{"compound": "AgHS", "space_group": "Aem2", "method": "mBEEF", "remark": "doubtful: it includes the strain energy of another functional's geometry", "E_form [eV/atom]": -0.15}
{"compound": "AlBa3O", "space_group": "Pm-3m", "method": "vdW-DF-C09", "E_form [eV/atom]": -1.31}
{"compound": "MoTiTa2Si4", "space_group": "Pmm2", "method": "PET-OMAD-S (machine-learned potential)", "E_form [eV/atom]": -0.40}
{"compound": "YAgO2", "space_group": "C2/m", "method": "RPA@r2SCAN", "E_form [eV/atom]": -2.49}
{"compound": "Mn3BeSe4", "space_group": "R3m", "method": "r2SCAN", "remark": "not the ground state", "E_form [eV/atom]": -0.84}
{"compound": "CuV2C", "space_group": "R-3m", "method": "r2SCAN", "E_form [eV/atom]": -0.30}
{"compound": "B2Al4N5P", "space_group": "P3m1", "method": "PET-OMat-S (machine-learned potential)", "E_form [eV/atom]": -0.76}
{"compound": "ZnAlGaSe3Te", "space_group": "P1", "method": "SevenNet-l3i5 (machine-learned potential)", "E_form [eV/atom]": -0.66}
{"compound": "Ga4NP3", "space_group": "Amm2", "method": "r2SCAN+rVV10", "E_form [eV/atom]": -0.37}
{"compound": "Bi3Y4Sb", "space_group": "Cmmm", "method": "LDA", "E_form [eV/atom]": -1.04}
{"compound": "InCs2P", "space_group": "Amm2", "method": "SCAN+rVV10", "E_form [eV/atom]": -0.40}
{"compound": "Sn2Co2Ge", "space_group": "P-3m1", "method": "HSE06", "E_form [eV/atom]": 0.25}
{"compound": "Cu2LaMg", "space_group": "Fm-3m", "method": "TM", "E_form [eV/atom]": -0.05}
{"compound": "Ga2BAs3", "space_group": "Imm2", "method": "r2SCAN", "E_form [eV/atom]": -0.23}
{"compound": "stannite-type InCuZn2S4", "method": "r2SCAN-L", "E_form [eV/atom]": -0.78}
{"compound": "Cd2Si2Bi3Sb", "space_group": "C2", "method": "r2SCAN", "E_form [eV/atom]": 0.15}
{"compound": "ordered Sn0.5Ge0.5S2", "space_group": "I-4", "method": "HSE06", "E_form [eV/atom]": -0.39}
{"compound": "SnCeO4", "space_group": "P4/mmm", "system": "1/1 SL", "method": "LAK", "E_form [eV/atom]": -2.68}
{"compound": "CaSrNBr", "space_group": "R-3m", "method": "SCAN+rVV10", "E_form [eV/atom]": -1.68}
{"compound": "Ir2Ru2EuBaGe4", "space_group": "C222", "method": "MACE-MPA-0 (machine-learned potential)", "E_form [eV/atom]": -0.59}
{"compound": "HfV2S2Se4", "space_group": "P3m1", "method": "rVV10", "E_form [eV/atom]": -0.94}
{"compound": "YIr4In", "space_group": "F-43m", "method": "HSE06", "E_form [eV/atom]": -0.44}
{"compound": "ordered In0.25Ga0.75Sb", "space_group": "Amm2", "method": "PET-OMAD-S+D3(BJ) (machine-learned potential)", "E_form [eV/atom]": -0.03}
{"compound": "AlLiTe2O8", "space_group": "C2/m", "method": "MS-PBEl", "E_form [eV/atom]": -1.36}